Calculations on ZrMo2O8 (C2/c, No. 15) (-2.4% uniaxial deformation along [010], cell otherwise fixed) with B1WC yield a calculated electronic band gap of 4.30 eV.
Calculations on Na2ZnSnSe3S (Cm, No. 8) with TASK (remark: doubtful) yield a hole effective mass m_h* harmonically averaged over directions of 1.208 m_0.
Calculations on TiHfMoC3 (Imm2, No. 44) with PET-OMAD-S (machine-learned potential) yield a ΔH_f of -0.66 eV/atom.
With DFT (PBEsol), we obtain for CdHgZn2Te4 (P3m1, No. 156) a volume of 31.1 Å3/atom.
With HISS, we obtain for CsYHgBr6 (P312, No. 149) (under 1 GPa pressure) a calculated electronic band gap of 3.60 eV.
Calculations on Y3CoZn2 (P4/mmm) with hybrid DFT (HSE06) yield a speed of sound (shear waves, polycrystal) of 2.678 km s⁻¹ and a Debye temperature from elastic constants of 313.8 K.
Calculations on NaLuS2 (R-3m) with DFT (r2SCAN) yield an average ε_∞ of 4.834, a directionally averaged long-wavelength refractive index of 2.199 and a Δn (n_e − n_o) of -0.281.
Calculations on AgCuAl (Cc, No. 9) with DFT (PBEsol) yield a bulk resistivity at room temperature of 6.4 μΩ cm.
Calculations on TiTa2W3 (P2/m, No. 10) with DFT (r2SCAN) yield a ΔH_f of -0.03 eV/atom.
Calculations on γ''-NbNi3 (+2% uniaxial strain parallel to [001]) with DFT (LDA) yield a calculated electronic band gap of 0.00 eV.
With DFT (r2SCAN), we obtain for B20 CoGe (P213, No. 198) a volume of 12.0 Å3/atom.
With RS-DDH, we obtain for YScAl2N4 (C2/m) (+1.5% biaxial strain in the (001) plane) a calculated electronic band gap of 1.68 eV.
Calculations on AuBiS2 (R-3m) with hybrid DFT (HSE06) yield a calculated lowest direct band-gap energy E_dir of 2.319 eV.
With optB86b-vdW, we obtain for C2H3HgClN (P21/m, No. 11) a mean density of states in a window of roughly ±0.4 eV centred on E_F of 0.100 states/eV per atom.
Calculations on A15 Nb3Ge (Pm-3n) (+1.5% uniaxial strain along [110]) with DFT (r2SCAN) yield a mean density of states in a window of roughly ±0.2 eV centred on E_F of 1.276 states/eV per atom, a strain energy per atom of 0.581 meV/atom and an applied uniaxial stress (σ > 0 for tension) of 1.999 GPa.
With SCAN, we obtain for GaB2N3 (P3m1, No. 156) a calculated lowest direct band-gap energy E_dir of 3.961 eV.
Calculations on CaCuTeF (P4/nmm, No. 129) ((001) in-plane biaxial strain of -0.75%) with DFT (PBEsol) yield a strain energy per atom of 0.703 meV/atom and an average in-plane stress (tensile positive) of -0.742 GPa.
With DFT (PBEsol), we obtain for Y3PdZn2 (P4/mmm, No. 123) a volume of 21.4 Å3/atom.
Calculations on Ba2ZnWO6 (Fm-3m, No. 225) with HISS+SOC yield a calculated lowest direct band-gap energy E_dir of 5.423 eV.
Calculations on LaAgMo2O8 (I-4) (at 15 GPa) with RS-DDH+SOC yield a calculated electronic band gap of 3.52 eV.
Calculations on In2CO (I-42d, No. 122) with SCAN (remark: doubtful: it includes the strain energy of another functional's geometry) yield a ΔH_f of -0.30 eV/atom.
Calculations on MgCd2Zn (Fm-3m, No. 225) with DFT (LDA) yield a lowest optical-branch frequency at the BZ center (negative for an imaginary mode) of 90.13 cm-1.
Calculations on RbNaMgO2 (C2/c, No. 15) ((001) plane strained biaxially by +3%, remaining dimensions unchanged) with r²SCAN+D3(BJ) yield a calculated electronic band gap of 3.23 eV.
With DFT (r2SCAN), we obtain for Mg4ZnCdS6 (C2/m, No. 12) a ΔH_f of -1.35 eV/atom.